Calculated properties

Within r2SCAN with HSE06 band edges, Sr on Ag's site in Ag2ZnSiS4 (space group Pc) (site 2a at 0 0.15 0, in the growth that favours it most) (remark: further charges may be stable) is found to have an energy of formation for net charge -1 with the electron chemical potential at the VBM of 6.02 eV.
Antisite In on the Zn sublattice in rhombohedral ZnInGaO4 (space group No. 160) (in the growth that favours it most) was studied in r2SCAN with HSE06 band edges (remark: further charges may be stable), where its energy of formation for net charge 0 with the electron chemical potential at the VBM equals 0.23 eV.
Within r2SCAN with HSE06 band edges, antisite Zr on the Ti sublattice in monoclinic ZrTiO4 (space group No. 13) (in the growth that favours it most) is found to have an energy of formation for net charge 0 with the electron chemical potential at the VBM of 0.68 eV.
Within r2SCAN with HSE06 band edges, a Nb-on-Sn substitution in rhombohedral CdSnF6 (space group No. 148) (in the growth that favours it most) (remark: further charges may be stable) is found to have an energy of formation for net charge +1 with the electron chemical potential at the VBM of -4.66 eV and an energy of formation for net charge 0 with the electron chemical potential at the VBM of 0.94 eV.
A vanadium-on-La substitution in cubic BaLa2O4 (space group No. 227) (in the growth that favours it most) was studied in r2SCAN with HSE06 band edges (remark: further charges may be stable), where its energy of formation for net charge +2 with the electron chemical potential at the VBM equals -4.03 eV, its energy of formation for net charge +1 with the electron chemical potential at the VBM equals -1.23 eV, its energy of formation for net charge 0 with the electron chemical potential at the VBM equals 2.33 eV, its energy of formation for net charge -1 with the electron chemical potential at the VBM equals 6.44 eV, its energy of formation for net charge -2 with the electron chemical potential at the VBM equals 10.90 eV and its energy of formation for net charge -3 with the electron chemical potential at the VBM equals 15.66 eV.
A Pr-on-Ba substitution in monoclinic BaHf2O5 (space group No. 12) (site 4i at 0.15 0 0.5, in the growth that favours it most) was studied in r2SCAN with HSE06 band edges (remark: further charges may be stable), where its energy of formation for net charge +1 with the electron chemical potential at the VBM equals -3.95 eV.
A Nb-on-Mo substitution in 2H-MoS2 (space group No. 194) (in the growth that favours it most) was studied in r2SCAN+rVV10 with HSE06 band edges, where its energy of formation for net charge 0 with the electron chemical potential at the VBM equals 0.15 eV and its energy of formation for net charge -1 with the electron chemical potential at the VBM equals 0.24 eV.
A Si-on-N substitution in beta-TaON (in the growth that favours it most) was studied in r2SCAN with HSE06 band edges, where its energy of formation for net charge +3 with the electron chemical potential at the VBM equals -1.66 eV and its energy of formation for net charge +2 with the electron chemical potential at the VBM equals 0.77 eV.